Computed values

At the B3LYP-D4/C-PCM with 12 explicit outer waters level, aqueous-phase [Hf(NO3)(OH)3(H2O)3] (capped octahedral, singlet, ligand bound by 1 O; ligand, in any protonation state: nitrate) shows a Hf–O(ligand) distance (mean) of 2.324 Å, a mean hafnium–oxygen distance for coordinated OH⁻ of 2.059 Å, a mean Hf–O(aqua) distance of 2.289 Å, a number of H-bonds donated by the solute to the outer waters of 8 and a count of accepted hydrogen bonds from outer-sphere water of 8.